Calculated properties

trigonal tellurium (P3221, no. 154), -1.5% biaxial strain in the (0001) plane by vdW-DF2 (remark: doubtful: it relaxed to a cell whose proportions differ from the given one's by over 8%) => E_strain 1.650 meV per atom, average of the two in-plane principal stresses (tension taken as positive) -0.335 GPa
AlGaB4N6 (Pm, no. 6), -2% biaxial strain in the (001) plane by DFT (PBEsol) => E_strain 13.30 meV per atom, average of the two in-plane principal stresses (tension taken as positive) -14.39 GPa
perovskite gadolinium scandium oxide, +3% uniaxial strain along [100], other dimensions held by rigid-ion Morse (force field) => E_strain 10.35 meV per atom, uniaxial stress σ (positive in tension) 8.423 GPa
IrNiGe2 (Pmn21, no. 31), +1% biaxial strain in the (001) plane by PET-OMat-S (machine-learned potential) => E_strain 2.148 meV per atom, average of the two in-plane principal stresses (tension taken as positive) 2.261 GPa
GaAlNP (P3m1), -2% biaxial strain in the (0001) plane by DFT (PBE) => E_strain 9.807 meV per atom, average of the two in-plane principal stresses (tension taken as positive) -5.054 GPa
fluorite-type nickel disilicide, -3% uniaxial strain along [110], other dimensions held by GFN1-xTB (tight binding) => E_strain 5.524 meV per atom, uniaxial stress σ (positive in tension) -4.102 GPa
stishovite (silicon(IV) oxide) (P42/mnm, no. 136), +4.5% uniaxial strain along [110] by DFT (PBEsol) => E_strain 23.61 meV per atom, uniaxial stress σ (positive in tension) 20.41 GPa
delta′-niobium(III) nitride (P63/mmc, no. 194), +0.8% uniaxial strain along [1-100] by MACE-MPA-0 (machine-learned potential) => E_strain 0.898 meV per atom, uniaxial stress σ (positive in tension) 3.274 GPa
InGa3Te4 (P3m1, no. 156), +1% uniaxial strain along [1-100] by MACE-MPA-0+D3(BJ) (machine-learned potential) => E_strain 0.516 meV per atom, uniaxial stress σ (positive in tension) 0.540 GPa
alpha-disodium molybdate, +1.5% biaxial strain in the (111) plane, other dimensions held by DFT (PBE) => E_strain 1.919 meV per atom, average of the two in-plane principal stresses (tension taken as positive) 1.648 GPa
ScAlO3 (scandium orthoaluminate) (C2/m, no. 12), -1.6% biaxial strain in the (001) plane by MACE-MPA-0 (machine-learned potential) => E_strain 6.372 meV per atom, average of the two in-plane principal stresses (tension taken as positive) -5.598 GPa
Hf2SnSiO8 (I-4m2, no. 119), +1.5% biaxial strain in the (001) plane by PET-OMAD-S (machine-learned potential) => E_strain 5.458 meV per atom, average of the two in-plane principal stresses (tension taken as positive) 4.797 GPa